Calculated properties

| Formula | Symmetry | Method | B_0 [GPa] |
|---|---|---|---|
| KBa3Zr2Nb2O12 | P-4m2 | r2SCAN | 175 |
| YNb5C6 (yttrium niobium carbide) | C2/m | PBEsol | 284 |
| AgBi5Te2 | R3m | r2SCAN+rVV10 | 36 |
| Cr4C3N | P-6m2 | r2SCAN | 370 |